Al5O12Sc3 (space group Ia-3d, No. 230) by G0W0 from r2SCAN => smallest direct bandgap in single-shot GW (G₀W₀) with spin–orbit effects 7.08 eV, computed G₀W₀+SOC gap difference Eg(direct) − Eg(fundamental) 0.04 eV